Calculated properties

anosovite-type Ta₃N₅, boron substituting for nitrogen (B_N), Wyckoff position 4c, coordinated by 4 Ta at an average distance of 2.14 Å
functional: DD-RSH-CAM
transition level above valence band (+5/+2): 1.80 eV
transition level below conduction band (+5/+2): 0.50 eV
transition level above valence band (+2/0): 2.15 eV
transition level below conduction band (+2/0): 0.15 eV

t-ZrO₂, silver substituting for zirconium (Ag_Zr)
functional: r²SCAN with HSE06 band edges
remark: less sure for a partly filled d or f shell; a charge may not be stable; the host's gap may be too narrow
transition level above valence band (+1/0): 1.45 eV
transition level below conduction band (+1/0): 4.26 eV
transition level above valence band (0/-1): 1.56 eV
transition level below conduction band (0/-1): 4.15 eV